First-principles data

Q: What does r2SCAN+rVV10 give for a bilayer of WSSe (S-W-Se from the bottom) with its upper layer shifted 7/12 of the cell's long diagonal from AbA AbA stacking (sites lettered from the bottom, anions in capitals, AbA BcB is at 1/3) (remark: not checked against measurements)?
A: The total energy referenced to the AbA BcB-stacked structure is 12.30 meV per unit cell, the van der Waals gap (distance between facing atomic planes) is 3.280 Å and the dipole potential step (upper vacuum relative to lower vacuum) is 1400.4 mV.

Task: estimate the HSE06-D3(BJ) on r2SCAN+rVV10 geometries result for 2L MoS$_2$ (R-type, midpoint of the AbA BcB → AbA CaC path) (at +4% biaxial strain, sites lettered from the bottom, anions in capitals) (remark: not checked against measurements; sensitive to the layer spacing, which this method didn't relax).
Answer: total energy referenced to the AbA BcB-stacked structure 27.10 meV per unit cell

Task: estimate the HSE06-D3(BJ) on r2SCAN+rVV10 geometries result for a bilayer of WSSe (S-W-Se from the bottom) on MoSe2 in AbA CaC stacking (sites lettered from the bottom, anions in capitals, strained to a common lattice) (remark: not checked against measurements; sensitive to the layer spacing, which this method didn't relax).
Answer: total energy referenced to the AbA BcB-stacked structure 7.87 meV per unit cell

Q: What does HSE06-D3(BJ) on r2SCAN+rVV10 geometries give for 2L WSe$_2$ (R-type, midpoint of the AbA BcB → AbA CaC path) (at +2% biaxial strain, sites lettered from the bottom, anions in capitals) (remark: not checked against measurements; sensitive to the layer spacing, which this method didn't relax)?
A: The total energy referenced to the AbA BcB-stacked structure is 30.11 meV per unit cell.

Task: estimate the LDA result for a bilayer of H-WSTe (Te-W-S from the bottom) on MoSe2 in AbA AbA stacking (sites lettered from the bottom, anions in capitals, strained to a common lattice) (remark: not checked against measurements).
Answer: total energy referenced to the AbA BcB-stacked structure 63.36 meV per unit cell, van der Waals gap (distance between facing atomic planes) 3.969 Å and dipole potential step (upper vacuum relative to lower vacuum) -1265.0 mV

Task: estimate the rev-vdW-DF2 result for an AbA AbA-stacked WS$_2$ bilayer at 0° twist (at -4% biaxial strain, sites lettered from the bottom, anions in capitals) (remark: not checked against measurements; sensitive to the choice of valence shells).
Answer: total energy referenced to the AbA BcB-stacked structure 58.86 meV per unit cell and van der Waals gap (distance between facing atomic planes) 3.639 Å

Q: What does rev-vdW-DF2 give for a parallel bilayer of MoSe2 in AbA AbA stacking (at -2% biaxial strain, sites lettered from the bottom, anions in capitals) (remark: not checked against measurements; sensitive to the choice of valence shells)?
A: The total energy referenced to the AbA BcB-stacked structure is 70.09 meV per unit cell and the van der Waals gap (distance between facing atomic planes) is 3.788 Å.

Task: estimate the r2SCAN+rVV10 result for a parallel bilayer of H-MoTe2 with its upper layer shifted 1/6 of the cell's long diagonal from AbA AbA stacking (at +4% biaxial strain, sites lettered from the bottom, anions in capitals, AbA BcB is at 1/3) (remark: not checked against measurements).
Answer: total energy referenced to the AbA BcB-stacked structure 64.89 meV per unit cell, van der Waals gap (distance between facing atomic planes) 3.937 Å and dipole potential step (upper vacuum relative to lower vacuum) -11.2 mV

Q: What does HSE06-D3(BJ) on r2SCAN+rVV10 geometries give for a bilayer of MoSSe (S-Mo-Se from the bottom) on MoSSe (Se-Mo-S from the bottom) in AbA AbA stacking (sites lettered from the bottom, anions in capitals) (remark: not checked against measurements; sensitive to the layer spacing, which this method didn't relax)?
A: The total energy referenced to the AbA BcB-stacked structure is 127.06 meV per unit cell.

Task: estimate the rev-vdW-DF2 result for a bilayer of H-WSTe (Te-W-S from the bottom) on WSe2 in AbA AbA stacking (sites lettered from the bottom, anions in capitals, strained to a common lattice) (remark: not checked against measurements; sensitive to the choice of valence shells).
Answer: total energy referenced to the AbA BcB-stacked structure 66.11 meV per unit cell and van der Waals gap (distance between facing atomic planes) 3.962 Å